Computed values

When VS2I2 (P-1) is calculated with r2SCAN+rVV10, the electron mass within layers is 6.1 m_e, the electron density of states mass is 7.6 m_e, the effective density of conduction states at 300 K is 5.3e+20 per cm³, the distance to the next conduction band of its spin is 0.17 eV, the hole mass is 3.8 m_e and the hole mass within layers is 3.9 m_e.
We ran r2SCAN meta-GGA on tin tantalum fluoride (SnTaF7) (P21/m) and found that its electron mass within layers is 6.5 m_e, its electron density of states mass is 13 m_e, its effective density of conduction states at 300 K is 1.1e+21 per cm³, its distance to the next conduction band is 0.00 eV, its hole mass is 5.1 m_e and its hole mass within layers is 5.0 m_e.
We ran r2SCAN+rVV10 on C14H10CdN6S2 (P-1) and found that its electron mass within layers is 2.2 m_e, its electron density of states mass is 4.2 m_e, its effective density of conduction states at 300 K is 2.2e+20 per cm³, its distance to the next conduction band is 0.82 eV, its hole mass is 1.2 m_e and its hole mass within layers is 0.98 m_e.
We ran r2SCAN+rVV10 on TeSO5 (P-1) and found that its electron mass within layers is 6.2 m_e, its electron density of states mass is 6.9 m_e, its effective density of conduction states at 300 K is 4.5e+20 per cm³, its distance to the next conduction band is 0.00 eV, its hole mass is 8.6 m_e and its hole mass within layers is 7.7 m_e.
When CdSb2F8 (C2/m) is calculated with r2SCAN+rVV10, the electron mass within layers is 1.1 m_e, the electron density of states mass is 2.6 m_e, the effective density of conduction states at 300 K is 1e+20 per cm³, the distance to the next conduction band is 1.25 eV, the hole mass is 2.9 m_e and the hole mass within layers is 2.4 m_e.
When SbS2 (C2/m) is calculated with r2SCAN+rVV10, the electron mass within layers is 0.40 m_e, the electron density of states mass is 1.4 m_e, the effective density of conduction states at 300 K is 4e+19 per cm³, the distance to the next conduction band is 0.19 eV, the hole mass is 0.41 m_e and the hole mass within layers is 0.28 m_e.
When BiIrCl6 (C2) is calculated with r2SCAN+rVV10, the electron mass within layers is 2.6 m_e, the electron density of states mass is 2.1 m_e, the effective density of conduction states at 300 K is 7.6e+19 per cm³, the distance to the next conduction band is 0.31 eV, the hole mass is 3.0 m_e and the hole mass within layers is 3.6 m_e.
When C13H12Cl2N4OPb (P-1) is calculated with r2SCAN+rVV10, the electron mass within layers is 2.7 m_e, the electron density of states mass is 4.1 m_e, the effective density of conduction states at 300 K is 2.1e+20 per cm³, the distance to the next conduction band is 0.06 eV, the hole mass is 4.5 m_e and the hole mass within layers is 5.5 m_e.
We ran r2SCAN+rVV10 on silver gold fluoride (AgAu2F12) (P-1) and found that its electron mass within layers is 48 m_e, its electron density of states mass is 19 m_e, its effective density of conduction states at 300 K is 2.1e+21 per cm³, its distance to the next conduction band of its spin is 1.39 eV, its hole mass is 15 m_e and its hole mass within layers is 15 m_e.
When Ca(OH)I·4H2O (P-1) is calculated with r2SCAN+rVV10, the electron mass within layers is 0.38 m_e, the electron density of states mass is 0.40 m_e, the effective density of conduction states at 300 K is 6.3e+18 per cm³, the distance to the next conduction band is 1.41 eV, the hole mass is 1.6 m_e and the hole mass within layers is 1.1 m_e.
We ran r2SCAN+rVV10 on MgHBr (Pbca) and found that its electron mass within layers is 0.47 m_e, its electron density of states mass is 1.4 m_e, its effective density of conduction states at 300 K is 4.1e+19 per cm³, its distance to the next conduction band is 0.32 eV, its hole mass is 1.7 m_e and its hole mass within layers is 1.3 m_e.
We ran r2SCAN+rVV10 on monoclinic GeAs and found that its electron mass within layers is 0.13 m_e, its electron density of states mass is 0.17 m_e, its effective density of conduction states at 300 K is 1.8e+18 per cm³, its distance to the next conduction band is 0.14 eV, its hole mass is 0.35 m_e and its hole mass within layers is 0.51 m_e.
We ran r2SCAN+rVV10 on Sb3AsS6 (Cmc21) and found that its electron mass within layers is 0.69 m_e, its electron density of states mass is 1.5 m_e, its effective density of conduction states at 300 K is 4.5e+19 per cm³, its distance to the next conduction band is 0.09 eV, its hole mass is 1.6 m_e and its hole mass within layers is 2.2 m_e.
We ran r2SCAN+rVV10 on gallium sulfide (GaS) (C2/m) and found that its electron mass within layers is 0.33 m_e, its electron density of states mass is 0.40 m_e, its effective density of conduction states at 300 K is 6.3e+18 per cm³, its distance to the next conduction band is 0.27 eV, its hole mass is 0.93 m_e and its hole mass within layers is 1.8 m_e.
We ran r2SCAN+U+rVV10 on CoMnO4 (C2/m) and found that its electron mass within layers is 0.92 m_e, its electron density of states mass is 0.91 m_e, its effective density of conduction states at 300 K is 2.2e+19 per cm³, its distance to the next conduction band of its spin is 0.78 eV, its distance to the conduction bottom of the other spin is 0.21 eV and its hole mass is 2.3 m_e.
We ran r2SCAN+U+rVV10 on magnesium chromium fluoride (MgCr2F12) (P-1) and found that its electron mass within layers is 7.5 m_e, its electron density of states mass is 6.6 m_e, its effective density of conduction states at 300 K is 4.2e+20 per cm³, its distance to the next conduction band of its spin is 0.00 eV, its distance to the conduction bottom of the other spin is 0.88 eV and its hole mass is 8.4 m_e.
We ran r2SCAN+rVV10 on Er4O3Br4 (Pmm2) and found that its electron mass within layers is 0.79 m_e, its electron density of states mass is 0.79 m_e, its effective density of conduction states at 300 K is 1.8e+19 per cm³, its distance to the next conduction band is 0.63 eV, its hole mass is 4.3 m_e and its hole mass within layers is 3.2 m_e.
When strontium bismuth oxide (SrBi5O9) (P1) is calculated with r2SCAN+rVV10, the electron mass within layers is 8.4 m_e, the electron density of states mass is 13 m_e, the effective density of conduction states at 300 K is 1.2e+21 per cm³, the distance to the next conduction band of its spin is 1.42 eV, the hole mass is 6.4 m_e and the hole mass within layers is 4.8 m_e.
We ran r2SCAN+rVV10 on GdPSe2S2 (P-1) and found that its electron mass within layers is 0.94 m_e, its electron density of states mass is 2.0 m_e, its effective density of conduction states at 300 K is 6.8e+19 per cm³, its distance to the next conduction band of its spin is 0.22 eV, its hole mass is 1.5 m_e and its hole mass within layers is 1.4 m_e.
When Pb2MnO2Cl2 (C2/m) is calculated with r2SCAN+U+rVV10, the electron mass within layers is 0.39 m_e, the electron density of states mass is 0.84 m_e, the effective density of conduction states at 300 K is 1.9e+19 per cm³, the distance to the next conduction band of its spin is 0.51 eV, the hole mass is 3.2 m_e and the hole mass within layers is 2.9 m_e.
We ran r2SCAN+rVV10 on CrPSe2S2 (C2/m) and found that its electron mass within layers is 0.60 m_e, its electron density of states mass is 1.2 m_e, its effective density of conduction states at 300 K is 3.5e+19 per cm³, its distance to the next conduction band of its spin is 0.30 eV, its hole mass is 3.1 m_e and its hole mass within layers is 2.1 m_e.
We ran r2SCAN meta-GGA on radium bismuth fluoride (RaBi2F12) (P1) and found that its electron mass within layers is 1.4 m_e, its electron density of states mass is 1.4 m_e, its effective density of conduction states at 300 K is 4.1e+19 per cm³, its distance to the next conduction band is 0.78 eV, its hole mass is 23 m_e and its hole mass within layers is 16 m_e.
We ran r2SCAN+rVV10 on manganese iridium oxide (MnIrO6) (C2) and found that its electron mass within layers is 1.9 m_e, its electron density of states mass is 7.6 m_e, its effective density of conduction states at 300 K is 5.3e+20 per cm³, its distance to the next conduction band of its spin is 0.02 eV, its hole mass is 4.8 m_e and its hole mass within layers is 3.9 m_e.
When C4H5DyN2O7S (P21/c) is calculated with r2SCAN+rVV10, the electron mass within layers is 13 m_e, the electron density of states mass is 8.1 m_e, the effective density of conduction states at 300 K is 5.7e+20 per cm³, the distance to the next conduction band is 0.00 eV, the hole mass is 2.4 m_e and the hole mass within layers is 1.6 m_e.
We ran r2SCAN+rVV10 on lithium silver bromide (LiAgBr4) (C2/c) and found that its electron mass within layers is 1.6 m_e, its electron density of states mass is 6.5 m_e, its effective density of conduction states at 300 K is 4.2e+20 per cm³, its distance to the next conduction band is 0.00 eV, its hole mass is 1.5 m_e and its hole mass within layers is 1.8 m_e.
When NdO(NO3) (Pcca) is calculated with r2SCAN+rVV10, the electron mass within layers is 6.8 m_e, the electron density of states mass is 12 m_e, the effective density of conduction states at 300 K is 1e+21 per cm³, the distance to the next conduction band is 0.00 eV, the hole mass is 3.5 m_e and the hole mass within layers is 2.6 m_e.
We ran r2SCAN+rVV10 on Ta3SCl7 (Cm) and found that its electron mass within layers is 3.9 m_e, its electron density of states mass is 3.5 m_e, its effective density of conduction states at 300 K is 1.7e+20 per cm³, its distance to the next conduction band is 0.96 eV, its hole mass is 8.1 m_e and its hole mass within layers is 6.5 m_e.
When CdIn2Cl2F2 (C2/m) is calculated with r2SCAN+rVV10, the electron mass within layers is 0.41 m_e, the electron density of states mass is 0.73 m_e, the effective density of conduction states at 300 K is 1.6e+19 per cm³, the distance to the next conduction band is 0.45 eV, the hole mass is 1.3 m_e and the hole mass within layers is 1.1 m_e.
We ran r2SCAN+rVV10 on CdSn2O2BrCl (Cm) and found that its electron mass within layers is 0.41 m_e, its electron density of states mass is 0.81 m_e, its effective density of conduction states at 300 K is 1.8e+19 per cm³, its distance to the next conduction band is 0.36 eV, its hole mass is 1.4 m_e and its hole mass within layers is 1.4 m_e.
When USe2I2 (P-1) is calculated with r2SCAN+rVV10, the electron mass within layers is 20 m_e, the electron density of states mass is 8.6 m_e, the effective density of conduction states at 300 K is 6.3e+20 per cm³, the distance to the next conduction band of its spin is 0.01 eV, the hole mass is 36 m_e and the hole mass within layers is 46 m_e.
We ran r2SCAN+rVV10 on CuTiPS5 (P-1) and found that its electron mass within layers is 1.4 m_e, its electron density of states mass is 2.4 m_e, its effective density of conduction states at 300 K is 9.6e+19 per cm³, its distance to the next conduction band is 0.01 eV, its hole mass is 2.4 m_e and its hole mass within layers is 1.6 m_e.
When C6H4KNO3 (P21/c) is calculated with r2SCAN+rVV10, the electron mass within layers is 16 m_e, the electron density of states mass is 10 m_e, the effective density of conduction states at 300 K is 8.5e+20 per cm³, the distance to the next conduction band is 0.00 eV, the hole mass is 17 m_e and the hole mass within layers is 15 m_e.